Simulation summary

r2SCAN+rVV10 shifted to the HSE06 gap predicts that Cs2KNaSe2 (Ibam) has a direct-transition absorption onset at α = 1 × 10⁴ cm⁻¹ of 3.26 eV, a calculated absorption onset relative to the band gap of 0.18 eV, a direct-transition absorption onset at α = 10 × 10⁴ cm⁻¹ of 3.81 eV, a direct contribution to the absorption coefficient at 589 nm of 0.00 per μm and a η_max of an ideal 0.5 μm thick solar cell (direct transitions only) of 2.3 %.

r2SCAN+rVV10 shifted to the HSE06 gap gives HoSrRbBr6 (P-31c, no. 163) (remark: 4f levels left out) a direct-transition absorption onset at α = 1 × 10⁴ cm⁻¹ of 5.97 eV, a calculated absorption onset relative to the band gap of 0.05 eV, a direct-transition absorption onset at α = 10 × 10⁴ cm⁻¹ of 6.04 eV, a direct contribution to the absorption coefficient at 589 nm of 0.00 per μm and a η_max of an ideal 0.5 μm thick solar cell (direct transitions only) of 0.0 %.

r2SCAN shifted to the HSE06 gap predicts that Mo2O11P2 (P21/m, no. 11) has a direct-transition absorption onset at α = 1 × 10⁴ cm⁻¹ of 3.17 eV, a calculated absorption onset relative to the band gap of 0.04 eV, a direct-transition absorption onset at α = 10 × 10⁴ cm⁻¹ of 3.81 eV, a direct contribution to the absorption coefficient at 589 nm of 0.00 per μm and a η_max of an ideal 0.5 μm thick solar cell (direct transitions only) of 2.4 %.

r2SCAN shifted to the HSE06 gap + SOC gives C5H9NO2PbS (P21, no. 4) a direct-transition absorption onset at α = 1 × 10⁴ cm⁻¹ of 3.77 eV, a calculated absorption onset relative to the band gap of 0.00 eV, a direct-transition absorption onset at α = 10 × 10⁴ cm⁻¹ of 3.83 eV, a direct contribution to the absorption coefficient at 589 nm of 0.00 per μm and a η_max of an ideal 0.5 μm thick solar cell (direct transitions only) of 0.3 %.

r2SCAN+rVV10 shifted to the HSE06 gap gives Rb4GeBr6 (R-3c, no. 167) a direct-transition absorption onset at α = 1 × 10⁴ cm⁻¹ of 4.46 eV, a calculated absorption onset relative to the band gap of 0.06 eV, a direct-transition absorption onset at α = 10 × 10⁴ cm⁻¹ of 4.50 eV, a direct contribution to the absorption coefficient at 589 nm of 0.00 per μm and a η_max of an ideal 0.5 μm thick solar cell (direct transitions only) of 0.0 %.

r2SCAN shifted to the HSE06 gap gives Ga2La4O9 (P21/c, no. 14) a direct-transition absorption onset at α = 1 × 10⁴ cm⁻¹ of 5.50 eV, a calculated absorption onset relative to the band gap of 0.16 eV, a direct-transition absorption onset at α = 10 × 10⁴ cm⁻¹ of 6.18 eV, a direct contribution to the absorption coefficient at 589 nm of 0.00 per μm and a η_max of an ideal 0.5 μm thick solar cell (direct transitions only) of 0.0 %.

r2SCAN shifted to the HSE06 gap predicts that TmScGe2O7 (C2) (remark: 4f levels left out) has a direct-transition absorption onset at α = 1 × 10⁴ cm⁻¹ of 6.04 eV, a calculated absorption onset relative to the band gap of 0.06 eV, a direct-transition absorption onset at α = 10 × 10⁴ cm⁻¹ of 6.79 eV, a direct contribution to the absorption coefficient at 589 nm of 0.00 per μm and a η_max of an ideal 0.5 μm thick solar cell (direct transitions only) of 0.0 %.

r2SCAN shifted to the HSE06 gap gives Y2OS2 (P21/c) a direct-transition absorption onset at α = 1 × 10⁴ cm⁻¹ of 3.71 eV, a calculated absorption onset relative to the band gap of 0.13 eV, a direct-transition absorption onset at α = 10 × 10⁴ cm⁻¹ of 4.16 eV, a direct contribution to the absorption coefficient at 589 nm of 0.00 per μm and a η_max of an ideal 0.5 μm thick solar cell (direct transitions only) of 0.5 %.

r2SCAN shifted to the HSE06 gap predicts that Cr2YNa3S6 (C2/m, no. 12) has a direct-transition absorption onset at α = 1 × 10⁴ cm⁻¹ of 2.83 eV, a calculated absorption onset relative to the band gap of 0.20 eV, a direct-transition absorption onset at α = 10 × 10⁴ cm⁻¹ of 2.88 eV, a direct contribution to the absorption coefficient at 589 nm of 0.00 per μm and a η_max of an ideal 0.5 μm thick solar cell (direct transitions only) of 6.0 %.

r2SCAN+rVV10 shifted to the HSE06 gap gives C3H8MgN2O6 (P212121) a direct-transition absorption onset at α = 1 × 10⁴ cm⁻¹ of 6.93 eV, a calculated absorption onset relative to the band gap of 0.11 eV, a direct-transition absorption onset at α = 10 × 10⁴ cm⁻¹ of 7.26 eV, a direct contribution to the absorption coefficient at 589 nm of 0.00 per μm and a η_max of an ideal 0.5 μm thick solar cell (direct transitions only) of 0.0 %.

r2SCAN+U+rVV10 shifted to the HSE06 gap gives VCs2Cl4F2 (C2/m, no. 12) a direct-transition absorption onset at α = 1 × 10⁴ cm⁻¹ of 4.00 eV, a calculated absorption onset relative to the band gap of 0.94 eV, a direct-transition absorption onset at α = 10 × 10⁴ cm⁻¹ of 4.13 eV, a direct contribution to the absorption coefficient at 589 nm of 0.00 per μm and a η_max of an ideal 0.5 μm thick solar cell (direct transitions only) of 0.5 %.

r2SCAN shifted to the HSE06 gap predicts that GaBaF5 (P212121, no. 19) has a direct-transition absorption onset at α = 1 × 10⁴ cm⁻¹ of 8.64 eV, a calculated absorption onset relative to the band gap of 0.11 eV, a direct-transition absorption onset at α = 10 × 10⁴ cm⁻¹ of 9.37 eV, a direct contribution to the absorption coefficient at 589 nm of 0.00 per μm and a η_max of an ideal 0.5 μm thick solar cell (direct transitions only) of 0.0 %.

r2SCAN shifted to the HSE06 gap predicts that hemimorphite (Zn4Si2O7(OH)2·H2O) has a direct-transition absorption onset at α = 1 × 10⁴ cm⁻¹ of 5.50 eV, a calculated absorption onset relative to the band gap of 0.27 eV, a direct-transition absorption onset at α = 10 × 10⁴ cm⁻¹ of 6.48 eV, a direct contribution to the absorption coefficient at 589 nm of 0.00 per μm and a η_max of an ideal 0.5 μm thick solar cell (direct transitions only) of 0.0 %.

r2SCAN+rVV10 shifted to the HSE06 gap gives SrRbCl3 (Pnma, no. 62) a direct-transition absorption onset at α = 1 × 10⁴ cm⁻¹ of 6.83 eV, a calculated absorption onset relative to the band gap of 0.04 eV, a direct-transition absorption onset at α = 10 × 10⁴ cm⁻¹ of 7.60 eV, a direct contribution to the absorption coefficient at 589 nm of 0.00 per μm and a η_max of an ideal 0.5 μm thick solar cell (direct transitions only) of 0.0 %.

r2SCAN shifted to the HSE06 gap gives americium(III) arsenate (I41/a, no. 88) a direct-transition absorption onset at α = 1 × 10⁴ cm⁻¹ of 3.59 eV, a calculated absorption onset relative to the band gap of 0.04 eV, a direct-transition absorption onset at α = 10 × 10⁴ cm⁻¹ of 3.67 eV, a direct contribution to the absorption coefficient at 589 nm of 0.00 per μm and a η_max of an ideal 0.5 μm thick solar cell (direct transitions only) of 0.7 %.

r2SCAN+rVV10 shifted to the HSE06 gap predicts that PbTl6Br8 (R-3, no. 148) has a direct-transition absorption onset at α = 1 × 10⁴ cm⁻¹ of 3.66 eV, a calculated absorption onset relative to the band gap of 0.04 eV, a direct-transition absorption onset at α = 10 × 10⁴ cm⁻¹ of 3.79 eV, a direct contribution to the absorption coefficient at 589 nm of 0.00 per μm and a η_max of an ideal 0.5 μm thick solar cell (direct transitions only) of 0.7 %.

r2SCAN+rVV10 shifted to the HSE06 gap predicts that C4H5CuN2S3 (P21/c, no. 14) has a direct-transition absorption onset at α = 1 × 10⁴ cm⁻¹ of 2.97 eV, a calculated absorption onset relative to the band gap of 0.06 eV, a direct-transition absorption onset at α = 10 × 10⁴ cm⁻¹ of 3.19 eV, a direct contribution to the absorption coefficient at 589 nm of 0.00 per μm and a η_max of an ideal 0.5 μm thick solar cell (direct transitions only) of 4.9 %.

r2SCAN+rVV10 shifted to the HSE06 gap gives C12H12N10NiO4S2 (P-1, no. 2) a direct-transition absorption onset at α = 1 × 10⁴ cm⁻¹ of 3.67 eV, a calculated absorption onset relative to the band gap of 0.11 eV, a direct-transition absorption onset at α = 10 × 10⁴ cm⁻¹ of 4.73 eV, a direct contribution to the absorption coefficient at 589 nm of 0.00 per μm and a η_max of an ideal 0.5 μm thick solar cell (direct transitions only) of 0.6 %.

r2SCAN+rVV10 shifted to the HSE06 gap predicts that C9H7Br2NO2 (Cc, no. 9) has a direct-transition absorption onset at α = 1 × 10⁴ cm⁻¹ of 4.39 eV, a calculated absorption onset relative to the band gap of 0.00 eV, a direct-transition absorption onset at α = 10 × 10⁴ cm⁻¹ of 4.45 eV, a direct contribution to the absorption coefficient at 589 nm of 0.00 per μm and a η_max of an ideal 0.5 μm thick solar cell (direct transitions only) of 0.0 %.

r2SCAN shifted to the HSE06 gap gives LiKSe (P4/nmm, no. 129) a direct-transition absorption onset at α = 1 × 10⁴ cm⁻¹ of 3.59 eV, a calculated absorption onset relative to the band gap of 0.05 eV, a direct-transition absorption onset at α = 10 × 10⁴ cm⁻¹ of 4.35 eV, a direct contribution to the absorption coefficient at 589 nm of 0.00 per μm and a η_max of an ideal 0.5 μm thick solar cell (direct transitions only) of 0.9 %.

r2SCAN+U shifted to the HSE06 gap gives CsFePO4·6H2O (P1) a direct-transition absorption onset at α = 1 × 10⁴ cm⁻¹ of 6.12 eV, a calculated absorption onset relative to the band gap of 2.28 eV, a direct-transition absorption onset at α = 10 × 10⁴ cm⁻¹ of 7.36 eV, a direct contribution to the absorption coefficient at 589 nm of 0.00 per μm and a η_max of an ideal 0.5 μm thick solar cell (direct transitions only) of 0.0 %.

r2SCAN shifted to the HSE06 gap gives Sc2SrSi3O10 (P21/m, no. 11) a direct-transition absorption onset at α = 1 × 10⁴ cm⁻¹ of 6.94 eV, a calculated absorption onset relative to the band gap of 0.15 eV, a direct-transition absorption onset at α = 10 × 10⁴ cm⁻¹ of 7.01 eV, a direct contribution to the absorption coefficient at 589 nm of 0.00 per μm and a η_max of an ideal 0.5 μm thick solar cell (direct transitions only) of 0.0 %.

r2SCAN+U shifted to the HSE06 gap predicts that Ca4MgNi3Si8O24 (C2) has a direct-transition absorption onset at α = 1 × 10⁴ cm⁻¹ of 6.08 eV, a calculated absorption onset relative to the band gap of 0.04 eV, a direct-transition absorption onset at α = 10 × 10⁴ cm⁻¹ of 7.23 eV, a direct contribution to the absorption coefficient at 589 nm of 0.00 per μm and a η_max of an ideal 0.5 μm thick solar cell (direct transitions only) of 0.0 %.

r2SCAN shifted to the HSE06 gap predicts that InNbF6 (R-3m) has a direct-transition absorption onset at α = 1 × 10⁴ cm⁻¹ of 4.81 eV, a calculated absorption onset relative to the band gap of 0.09 eV, a direct-transition absorption onset at α = 10 × 10⁴ cm⁻¹ of 4.88 eV, a direct contribution to the absorption coefficient at 589 nm of 0.00 per μm and a η_max of an ideal 0.5 μm thick solar cell (direct transitions only) of 0.0 %.

r2SCAN+U shifted to the HSE06 gap gives Na3LiNiSeO6 (C2) a direct-transition absorption onset at α = 1 × 10⁴ cm⁻¹ of 4.32 eV, a calculated absorption onset relative to the band gap of 0.85 eV, a direct-transition absorption onset at α = 10 × 10⁴ cm⁻¹ of 5.02 eV, a direct contribution to the absorption coefficient at 589 nm of 0.00 per μm and a η_max of an ideal 0.5 μm thick solar cell (direct transitions only) of 0.1 %.

r2SCAN+U+rVV10 shifted to the HSE06 gap predicts that FrVBr3 (P63/mmc) has a direct-transition absorption onset at α = 1 × 10⁴ cm⁻¹ of 4.30 eV, a calculated absorption onset relative to the band gap of 0.21 eV, a direct-transition absorption onset at α = 10 × 10⁴ cm⁻¹ of 5.24 eV, a direct contribution to the absorption coefficient at 589 nm of 0.00 per μm and a η_max of an ideal 0.5 μm thick solar cell (direct transitions only) of 0.0 %.

r2SCAN shifted to the HSE06 gap gives ReRb2Cs3O6 (C2/m, no. 12) a direct-transition absorption onset at α = 1 × 10⁴ cm⁻¹ of 3.92 eV, a calculated absorption onset relative to the band gap of 0.33 eV, a direct-transition absorption onset at α = 10 × 10⁴ cm⁻¹ of 4.13 eV, a direct contribution to the absorption coefficient at 589 nm of 0.00 per μm and a η_max of an ideal 0.5 μm thick solar cell (direct transitions only) of 0.1 %.

r2SCAN shifted to the HSE06 gap gives NaInW2O8 (P2/c) a direct-transition absorption onset at α = 1 × 10⁴ cm⁻¹ of 4.83 eV, a calculated absorption onset relative to the band gap of 0.05 eV, a direct-transition absorption onset at α = 10 × 10⁴ cm⁻¹ of 5.08 eV, a direct contribution to the absorption coefficient at 589 nm of 0.00 per μm and a η_max of an ideal 0.5 μm thick solar cell (direct transitions only) of 0.0 %.

r2SCAN shifted to the HSE06 gap gives NpK2RbO5 (Immm, no. 71) a direct-transition absorption onset at α = 1 × 10⁴ cm⁻¹ of 4.19 eV, a calculated absorption onset relative to the band gap of 1.04 eV, a direct-transition absorption onset at α = 10 × 10⁴ cm⁻¹ of 4.23 eV, a direct contribution to the absorption coefficient at 589 nm of 0.00 per μm and a η_max of an ideal 0.5 μm thick solar cell (direct transitions only) of 0.4 %.

r2SCAN shifted to the HSE06 gap gives Ga2MgF6 (C2/c, no. 15) a direct-transition absorption onset at α = 1 × 10⁴ cm⁻¹ of 5.50 eV, a calculated absorption onset relative to the band gap of 0.04 eV, a direct-transition absorption onset at α = 10 × 10⁴ cm⁻¹ of 5.98 eV, a direct contribution to the absorption coefficient at 589 nm of 0.00 per μm and a η_max of an ideal 0.5 μm thick solar cell (direct transitions only) of 0.0 %.

r2SCAN+rVV10 shifted to the HSE06 gap gives C16H32O4 (P-1, no. 2) a direct-transition absorption onset at α = 1 × 10⁴ cm⁻¹ of 6.50 eV, a calculated absorption onset relative to the band gap of 0.02 eV, a direct-transition absorption onset at α = 10 × 10⁴ cm⁻¹ of 6.50 eV, a direct contribution to the absorption coefficient at 589 nm of 0.00 per μm and a η_max of an ideal 0.5 μm thick solar cell (direct transitions only) of 0.0 %.

r2SCAN+rVV10 shifted to the HSE06 gap predicts that C24H40N2O12 (P-1, no. 2) has a direct-transition absorption onset at α = 1 × 10⁴ cm⁻¹ of 4.53 eV, a calculated absorption onset relative to the band gap of 1.30 eV, a direct-transition absorption onset at α = 10 × 10⁴ cm⁻¹ of 5.02 eV, a direct contribution to the absorption coefficient at 589 nm of 0.00 per μm and a η_max of an ideal 0.5 μm thick solar cell (direct transitions only) of 0.1 %.